DFT results

Task: estimate the DFT-r2SCAN result for trigonal Mg₆PdPt₂ in P-3m1.
Answer: plasma energy 6.07 eV, √⟨v_F²⟩ 8.39 ×10⁵ m/s, ρ0λ product 11.8 ×10⁻¹⁶ Ω m², lowest free-carrier plasma energy 5.55 eV, maximum Drude plasma frequency 6.32 eV and ρλ product along the best axis 11.0 ×10⁻¹⁶ Ω m²

Q: What does DFT-HSE06 give for rhombohedral Y₂NiTiO₆ in R3?
A: The calculated band gap is 4.64 eV.

Q: What does DFT-r2SCAN give for orthorhombic Ca₃Mg₄Sn₄ in Immm?
A: The mean atomic volume is 26.4 Å³ per atom.

Task: estimate the DFT-r2SCAN result for hexagonal TmNiAl in P-62m (remark: metallic, and in good metals electrons carry most of the heat).
Answer: bulk modulus divided by modulus of rigidity 2.82, speed of longitudinal sound waves 4.38 km s⁻¹, shear-wave speed cs 2.15 km s⁻¹, Debye-averaged speed of sound 2.41 km s⁻¹, characteristic Debye temperature Θ 278 K and minimum phonon thermal conductivity 0.72 W/(m·K)

Task: estimate the r2SCAN+rVV10 result for KGe2Cl6 in C2/m.
Answer: perceptual lightness L* 66, a* value -7, CIELAB yellow-blue coordinate b* 27 and chroma C* 27

Q: What does DFT-r2SCAN give for orthorhombic Sr₂MgAg₂Zn in Ibam?
A: The worst-axis resistivity scaling figure of merit ρ0 × λ is 35.4 ×10⁻¹⁶ Ω m².

Q: What does DFT-r2SCAN give for tetragonal Ho₅In₃ in I4/mcm?
A: The mean atomic volume is 27.5 Å³ per atom.

Task: estimate the DFT-r2SCAN result for hexagonal V₄CuGaC₂ in P-6m2.
Answer: C11 338 GPa, C12 120 GPa, C13 124 GPa, C33 311 GPa and C44 90.4 GPa